{"formula": "KGeAs", "sg": "R3m", "xc": "HSE06+D3", "net magnetic moment [μB per atom]": 0.00}